First-principles data

With r²SCAN + spin-orbit coupling, we obtain for Al1 Cu2 Ga1 Se4 in I-42m a valence spin splitting of 0.00 meV, a valence spin splitting coefficient α of 0.07 eV Å, a conduction spin splitting of 0.00 meV and a conduction spin splitting coefficient α of 0.18 eV Å.

Calculations on Cl3 I4 Nb3 Te1 in P3m1 with r²SCAN + spin-orbit coupling yield a valence spin splitting of 32 meV and a conduction spin splitting of 0.00 meV.

With r²SCAN + spin-orbit coupling, we obtain for titanium dioxide in Pnma a valence spin splitting of 0.00 meV, a valence spin splitting coefficient α of 0.00 eV Å, a conduction spin splitting of 0.00 meV and a conduction spin splitting coefficient α of 0.00 eV Å.

With r²SCAN + spin-orbit coupling, we obtain for Ra2 Se4 Zr1 in I4/mmm a valence spin splitting of 0.00 meV, a valence spin splitting coefficient α of 0.00 eV Å, a conduction spin splitting of 0.00 meV and a conduction spin splitting coefficient α of 0.00 eV Å.

With r²SCAN + spin-orbit coupling, we obtain for Cd1 F6 Hg1 Li2 in Cm a valence spin splitting of 27 meV, a valence spin splitting coefficient α of 0.19 eV Å and a conduction spin splitting of 0.00 meV.

Calculations on Ba1 Cu2 O2 in I4_1/amd with r²SCAN + spin-orbit coupling yield a valence spin splitting of 0.00 meV, a valence spin splitting coefficient α of 0.00 eV Å, a conduction spin splitting of 0.00 meV and a conduction spin splitting coefficient α of 0.00 eV Å.

With r²SCAN + spin-orbit coupling, we obtain for Tl2PdI2Br2 in Pmm2 a valence spin splitting of 0.00 meV, a conduction spin splitting of 7 meV and a conduction spin splitting coefficient α of 0.11 eV Å.

With r²SCAN + spin-orbit coupling, we obtain for InGaS3 in P61 a valence spin splitting of 12 meV and a conduction spin splitting of 0.00 meV.

Calculations on C11H6ClN4O3Re in P-1 with r²SCAN + spin-orbit coupling yield a valence spin splitting of 0.00 meV, a valence spin splitting coefficient α of 0.00 eV Å, a conduction spin splitting of 0.00 meV and a conduction spin splitting coefficient α of 0.00 eV Å.

Calculations on Al2 Br8 Hg1 in C2/m with r²SCAN + spin-orbit coupling yield a valence spin splitting of 0.00 meV, a valence spin splitting coefficient α of 0.00 eV Å, a conduction spin splitting of 0.00 meV and a conduction spin splitting coefficient α of 0.00 eV Å.

With r²SCAN + spin-orbit coupling, we obtain for K3Ag3MgBr8 in R-3m a valence spin splitting of 0.00 meV, a valence spin splitting coefficient α of 0.00 eV Å, a conduction spin splitting of 0.00 meV and a conduction spin splitting coefficient α of 0.00 eV Å.

With r²SCAN + spin-orbit coupling, we obtain for Ag1 K1 S3 Zr1 in P2_1/m a valence spin splitting of 0.00 meV, a valence spin splitting coefficient α of 0.00 eV Å, a conduction spin splitting of 0.00 meV and a conduction spin splitting coefficient α of 0.00 eV Å.